compound & case & method & remark & log10 of the fractional coverage of physisorbed or chemisorbed intact molecules in equilibrium with the gas at 250 °C, not counting reactions \\
\hline
methylated amorphous SiO2 (a model of SiOCH), with 2.8 Si-CH3 and 1.4 OH per nm², carrying the product of O-H* + RuCp2 → O-Ru(C5H5)* + CpH & H2 adsorbed, 1.45 nm² cell, gas at 10 Pa & transition-state theory on ωB97M-V//r2SCAN+rVV10 & not checked against measurements; one patch of a glass that a learned potential made; the slab may have a lower form & -6.7 \\
clean W(110) & (cyclopentadienyl)tris(dimethylamido)hafnium adsorbed on a full inhibitor layer of HCOOH (bound by HCOOH → CHO2* + ½ H2; 7.4 per nm²), 1.48 nm² cell, gas at 10 Pa & transition-state theory on optB88-vdW//r2SCAN+rVV10 & not checked against measurements; with estimated vibrations & -9.6 \\
OH/NH-covered β-Si3N4(0001), with 6.0 OH nm⁻² and 6.0 NH nm⁻² & H2 adsorbed on a full inhibitor layer of bis(dimethylamino)dimethylsilane (bound by SiMe2(NMe2)2 + H* → SiC4H12N* + C2H7N; 2.0 per nm²), 1.50 nm² cell, gas at 10 Pa & transition-state theory on ωB97M-V//r2SCAN+rVV10 & r2SCAN+rVV10 missed its lab check on layers' densities and losses; the slab has a lower form & -6.2 \\